{"compound": "gaseous CH3C(OH)CHCO", "method": "ωB97M-V//ωB97X-D3(BJ)", "remark": "not checked against measurements", "adiabatic ionization potential [eV]": 6.17}
{"compound": "Al(N(CH3)2)2(EtCp) adsorbed on Al-terminated RuAl(100)", "method": "rev-vdW-DF2", "remark": "this method missed its lab check on binding energies", "harmonic free energy of adsorption at 10 Pa and 200 °C [eV]": -1.56, "harmonic free energy of adsorption at 10 Pa and 300 °C [eV]": -1.19, "harmonic free energy of adsorption at 10 Pa and 400 °C [eV]": -0.82}
{"compound": "bare (001) surface of C54-TiSi₂", "system": "Si atom (bonded to 4 F, and to Si of the surface) of intact adsorbed SiF4, coverage 0.64 per nm²", "method": "r2SCAN+rVV10", "remark": "the thin slab distorts; the surface is metastable, as it has a lower form; a bond of the surface opens", "shortest Si–F bond [Å]": 1.58, "largest bonded Si–F distance [Å]": 1.82, "Si–Si bond length to the surface [Å]": 2.37, "height above the topmost non-hydrogen atom of the adsorbate-free surface [Å]": 2.0}
{"compound": "pristine tungsten (110) substrate", "system": "C atom (in C2H6Si; bonded to 3 H and Si) of the adsorbed product of the step SiMe3* → SiMe2* + Me* (earlier: SiMe3(NMe2) dissociates at its bond to NMe2), coverage 0.88 per nm²", "method": "PBEsol ΔSCF on r2SCAN+rVV10 geometries", "remark": "its lab check passed, but had no case like this; the product may have lower forms", "C 1s binding energy (referenced to the Fermi level, calibrated to one measured line) [eV]": 283.97}
{"compound": "low-density a-InGaZnO₄ (ρ = 5.24 g/cm³)", "system": "H atom (neighbours Zn at 1.62 Å (which has 3 O), Ga at 1.67 Å (3 O); nearest O at 2.49 and 2.74 Å) at an O vacancy holding one H (charge +1; as H on metal; the missing O was bonded to 1 Ga and 2 Zn; nearest metals Ga at 1.6 Å, Zn at 2.0 Å, Zn at 2.1 Å, Zn at 3.4 Å and Ga at 3.6 Å)", "method": "LAK on r2SCAN geometries", "remark": "such values missed their lab check, which had only other elements; a learned potential made the glass", "quadrupolar coupling C_Q(²H) [MHz]": 0.094, "electric field gradient asymmetry parameter": 0.28}
{"compound": "bare Cu(111)", "system": "inhibitor layer of iodoethane (bound by EtI → C2H5* + I*), 1.48 nm² cell", "method": "RPBE//r2SCAN+rVV10", "remark": "r2SCAN+rVV10 missed its lab check on layers' densities and losses", "incremental reaction energy per molecule from 0 to 0.7 molecules per nm² [eV]": -0.12, "incremental reaction energy per molecule from 0.7 to 1.3 molecules per nm² [eV]": -0.09, "incremental reaction energy per molecule from 1.3 to 2 molecules per nm² [eV]": -0.14, "incremental reaction energy per molecule from 2 to 2.7 molecules per nm² [eV]": 0.03, "incremental reaction energy per molecule from 2.7 to 3.4 molecules per nm² [eV]": 1.62}
{"compound": "H₃PO₄-mediated Si–O bond scission in the SiO₂ model cluster SiF₃-OSiH₃ in water", "system": "3 further explicit waters, etchant at 1 mol/L, associative path", "method": "LC-ωPBE-D3(BJ)/SMD//B3LYP-D4", "remark": "this method missed its lab check", "free energy of the product complex with respect to the isolated reactants at 25 °C [kJ/mol]": 25.8}
{"compound": "amorphous HfO₂ with 6.7 OH per 100 Å² of surface", "system": "H2O adsorbed on a full inhibitor layer of bis(dimethylamino)dimethylsilane (bound by SiMe2(NMe2)2 + H* → SiC4H12N* + C2H7N; 1.7 per nm²), 1.19 nm² cell, gas at 10 Pa", "method": "transition-state theory on rev-vdW-DF2//r2SCAN+rVV10", "remark": "r2SCAN+rVV10 missed its lab check on layers' densities and losses; one patch of a glass that a learned potential made", "log10 of the equilibrium site occupancy (fraction of sites) by the intact molecule at 250 °C, neglecting reactions": -6.4}
{"compound": "zinc-blende boron monophosphide", "space_group": "F4̄3m, #216", "system": "Mg interstitial, charge +2", "method": "r2SCAN", "isotropic on-site force constant of Mg [eV/Å²]": 21.2}
{"compound": "wurtzite GaN with Mg on 12.5% of the cation sites and Mo on 4.17% of the cation sites", "system": "stress-free, one quasi-random Ga40Mg6Mo2N48 cell, single domain", "method": "HSE06", "remark": "not checked against measurements", "e33 [C/m2]": 0.90, "e31 [C/m2]": -0.38, "e15 [C/m2]": -0.24, "substrate-clamped piezoelectric coefficient (e31,f) [C/m2]": -0.64}
{"compound": "one Ta atom on a substrate-free GaS single layer with an isolated S vacancy in the uppermost S plane", "method": "RPBE on r2SCAN+rVV10 geometries", "remark": "not checked against measurements; the top is a crossing of two electronic states; a trap on the path costs more to leave; from below, a trap on the path costs more to leave; assumes that the spin changes freely; this method shows no barrier at that structure", "bottom-to-top penetration barrier (E_b) from the as-landed adsorbed state [eV]": -0.07}
{"compound": "Si(111) with singly terminated top-layer atoms (0.9 per nm² carrying F instead of H, any others keeping H)", "system": "recoil ejection of F from the surface, kick along the outward normal to the F atom, which has 1 F-Si bond to the surface and is outermost, 1.15 nm² cell at 0 K", "method": "r2SCAN", "pre-recoil F–Si bond distance between the kicked species and the surface [Å]": 1.63, "q(F) of the kicked atom (Bader partitioning, before recoil) [e]": -0.86}
{"compound": "gas-phase dissociative ionization e⁻ + RhH(chd) → Rh(chd) + H⁺ + 2 e⁻", "system": "chd: 1,3-cyclohexadiene", "method": "B2GP-PLYP-D3(BJ)//ωB97X-D3(BJ)", "remark": "not checked against measurements", "E_th (thermochemical, 0 K) [eV]": 16.66}
{"compound": "gaseous Sn(OH)(dmamp)", "system": "name: (1-dimethylamino-2-methyl-2-propoxo)(hydroxo)tin", "method": "ωB97X-D3(BJ)", "zero-point energy [eV]": 5.852}
{"compound": "gaseous tris(tert-butoxy)(hydroxy)silane (Si(OH)(OtBu)3)", "system": "O atom (bonded to H and Si), isolated molecule", "method": "HSE06 ΔSCF on r2SCAN+rVV10 geometries", "vacuum-referenced O 1s core-level binding energy calibrated against one experimental peak [eV]": 538.07, "ΔBE(O 1s) vs. gas-phase H₂O (reference O bonded to 2 H) [eV]": -1.83}
{"compound": "gaseous Rh(MeCp)(CO)", "system": "name: carbonyl(methylcyclopentadienyl)rhodium", "method": "ωB97M-V//ωB97X-D3(BJ)", "remark": "not checked against measurements; spin-contaminated; lacks the spin-orbit correction", "vertical detachment energy (VDE) of the anion [eV]": 1.75}
{"compound": "gallium(III) nitride", "space_group": "P6₃mc, #186", "system": "cleavage fracture on (112̄0) planes, wurtzite structure, cut between atomic planes 1.59 Å apart, with Ga and N outermost on both sides", "method": "r2SCAN", "rigid decohesion energy at an opening of 0.15 Å [J m⁻²]": 0.183, "rigid decohesion energy at an opening of 0.3 Å [J m⁻²]": 0.623, "rigid decohesion energy at an opening of 0.45 Å [J m⁻²]": 1.173, "rigid decohesion energy at an opening of 0.49 Å [J m⁻²]": 1.327, "rigid decohesion energy at an opening of 0.6 Å [J m⁻²]": 1.744, "rigid decohesion energy at an opening of 0.8 Å [J m⁻²]": 2.452}
{"compound": "gas-phase reaction Co(CO)2(NO)(thf) → Co(CO)(NO)(thf) + CO", "system": "thf: tetrahydrofuran", "method": "a collision-limit estimate on PBE0-D3(BJ)", "remark": "not checked against measurements; the functionals disagree widely", "log10 of the upper limit to the high-pressure-limit rate constant (s⁻¹) at 200 °C": 5.0, "log10 of the upper limit to the high-pressure-limit rate constant (s⁻¹) at 300 °C": 7.3, "log10 of the upper limit to the high-pressure-limit rate constant (s⁻¹) at 400 °C": 8.8}
{"compound": "capacitor at V = 0 (film: wurtzite Al₀.₇₅Sc₀.₂₅N (0001), both electrodes: TaC (111) with Ta termination)", "system": "8 cation planes thick, ordered alloy with zigzag chains of the rarer cation, rock-salt TaC strained to fit the film, abrupt single-domain model", "method": "LDA on r2SCAN+rVV10 geometries", "remark": "the same calculation in r2SCAN+rVV10 missed its lab check; includes any change in the interface's bonding", "switching-induced shift of the electron injection barrier (P away from minus toward the electrode) [eV]": 0.82}
{"compound": "Ru2Al3", "space_group": "I4/mmm", "system": "0.2 at.% excess Al", "method": "RPBE + transition-state theory with r2SCAN vibrations", "remark": "the same calculation in r2SCAN missed its lab check on diffusion in compounds; uses lower magnetic states in which it wasn't relaxed; a lower path may exist", "activation energy for net-transport (non-tracer) diffusion of Ru in the basal plane at 300 °C [eV]": 2.81, "log10 of the mass-transport (not tracer) diffusion coefficient of Ru in cm²/s at 100 °C in the basal plane": -42.5, "log10 of the mass-transport (not tracer) diffusion coefficient of Ru in cm²/s at 300 °C in the basal plane": -29.5, "log10 of the mass-transport (not tracer) diffusion coefficient of Ru in cm²/s at 400 °C in the basal plane": -25.8}
{"compound": "additional Mg atom in organosilicate glass (SiCOH) with a 25% fraction of CH₂ bridging groups", "system": "Fermi level at mid-gap", "method": "PBEsol on r2SCAN geometries", "remark": "not checked against measurements; the glass is a bond-switching model; no lower charge was tried", "energetically favoured charge state [e]": 0.00}
{"compound": "Cu in place of one Si atom in the top plane of the Si-terminated hexagonal MoSi2(10-11) surface", "method": "BEEF-vdW on rescaled rev-vdW-DF2 geometries", "remark": "the same calculation in rev-vdW-DF2 missed its lab check on pure metals", "Cu_Si defect formation energy with chemical potentials from solid Cu and solid Si [eV]": 1.02, "segregation energy E_seg with respect to the same type of site at a depth of 4.5 Å (negative if this site is favoured) [eV]": -0.16}
{"compound": "F2 adsorbed on Ru(0001), with a quarter layer of O in hcp hollows (2×2)", "system": "coverage 0.99 per nm², reacted: split into 2 × F (on Ru), 1 F-F bond opened", "method": "RPBE", "remark": "not checked against measurements", "reaction energy for chemisorption from the gas, with reaction at the surface (negative = exothermic) [eV]": -5.47}
{"compound": "rutile stannic oxide", "system": "substitutional Ti on the Sn site, charge +1, spin 1/2, about C2v symmetry, nucleus: Sn with 6 O at 2.05 to 2.10 Å, 4.76 Å from the atom with the most spin", "method": "HSE06", "remark": "the isotropic part lacks core polarization", "a_iso(¹¹⁹Sn) [MHz]": 10.7, "anisotropic ¹¹⁹Sn hyperfine coupling constant b (A∥ = a + 2b) [MHz]": 0.40}
{"compound": "O vacancy near the SiO₂/polar-GaN interfaces", "system": "4.4 Å into the amorphous SiO2 from interface 1, the Ga face, (0001), of GaN against SiO2, at a site bonded to 2 Si", "method": "HSE06", "remark": "one site in one model; one charge is only metastable; the defect moves or rebonds away from this site; a nearby site is lower; a lower state of another sort isn't counted; not converged with the cell's size; this method missed its lab check", "thermodynamic charge transition level ε(+2/+1) referenced to the GaN valence band maximum [eV]": 6.12, "depth of the (+2/+1) level below the GaN conduction band minimum [eV]": -2.91, "(+2/+1) charge transition level above the a-SiO₂ VBM [eV]": 7.18, "(+2/+1) charge transition level below the CBM of amorphous SiO₂ [eV]": 0.29}
{"compound": "O loss from adsorbed HCHO to give CH₂* and O* on β-Mo₂N(001) with Mo/N termination", "method": "RPBE//rev-vdW-DF2", "remark": "not checked against measurements", "reaction energy E_rxn, non-interacting separate adsorbates [eV]": -0.45}
{"compound": "amorphous HfO2 between TiN(001) electrodes with 5.2 more O per nm²", "system": "O atom (bonded to 1 Al at 1.76 Å and 2 Hf at 2.03 to 2.08 Å; bonded to the added Al; 4.0 Å into the amorphous HfO2 from the electrode's outer plane) at Al on Hf's site (3.1 Å into the amorphous HfO2 from the electrode's outer plane) in a stack", "method": "PBEsol ΔSCF on r2SCAN geometries", "remark": "atoms' shifts narrowly missed their lab check; one small model of the interface; the stack has a lower, rebuilt form; includes a wider rearrangement of the stack", "ΔE_B(O 1s) relative to the same atom in the defect-free system [eV]": 0.05, "O 1s binding-energy shift excluding final-state screening, vs. the same atom with no defect [eV]": -0.28, "ΔE_B^final(O 1s), screening term only, vs. the same atom without the defect [eV]": 0.33}
{"compound": "4H-carborundum", "space_group": "P6₃mc, #186", "system": "missing C atom neighboring substitutional P on the Si site, 4H polytype, charge 0, spin 1/2, on the quasi-cubic site of C and the quasi-cubic site of Si, about Cs symmetry, nucleus: Si with 3 C at 1.89 Å, with the most spin", "method": "HSE06", "remark": "the isotropic part lacks core polarization", "isotropic hyperfine constant a(²⁹Si) [MHz]": -447, "²⁹Si anisotropic HFCC A_aniso (A∥ = A_iso + 2A_aniso) [MHz]": -49.4}
{"compound": "gas-phase dissociative ionization e⁻ + InCl2(OSiMe3) → InCl2 + OSiMe3⁺ (rearranged) + 2 e⁻", "method": "B2GP-PLYP-D3(BJ)//ωB97X-D3(BJ)", "remark": "not checked against measurements", "E_th (thermochemical, 0 K) [eV]": 9.69}
{"compound": "single Mo atom on freestanding pristine monolayer GaS", "method": "RPBE on r2SCAN+rVV10 geometries", "remark": "not checked against measurements; the top is a crossing of two electronic states; a trap on the path costs more to leave; the highest hop lies on one face, not in the crossing; assumes that the spin changes freely", "ΔE‡ for passage through the sheet, relative to the landing site [eV]": 0.34}
{"compound": "Mo(110), with half a layer of O in threefold hollows (2×1)", "system": "C atom (bonded to H, O and C, and to Mo of the surface) of intact adsorbed benzaldehyde, coverage 0.89 per nm²", "method": "r2SCAN ΔSCF on r2SCAN+rVV10 geometries", "remark": "not checked against measurements", "core-level C 1s binding-energy shift (relative to C bonded to H, O and C in gaseous benzaldehyde, after adding the adsorbate-free surface's work function) [eV]": -3.74, "initial-state part of the C 1s shift (relative to C bonded to H, O and C in gaseous benzaldehyde, after adding the adsorbate-free surface's work function) [eV]": -0.34, "final-state (screening) part of the C 1s shift (relative to C bonded to H, O and C in gaseous benzaldehyde, after adding the adsorbate-free surface's work function) [eV]": -3.40}
{"compound": "protolytic elimination of HBr from MoO₂Br₂ + HI to form MoO₂BrI in the gas phase", "method": "transition-state theory with Eckart tunneling on r2SCAN-D4//ωB97X-D3(BJ)", "remark": "the same calculation in ωB97M-V missed its lab check on rates", "log₁₀[k_∞(100 °C)/(cm³ molec⁻¹ s⁻¹)]": -20.1, "log₁₀[k_∞(200 °C)/(cm³ molec⁻¹ s⁻¹)]": -18.7, "log₁₀[k_∞(300 °C)/(cm³ molec⁻¹ s⁻¹)]": -17.7, "log₁₀[k_∞(400 °C)/(cm³ molec⁻¹ s⁻¹)]": -17.0}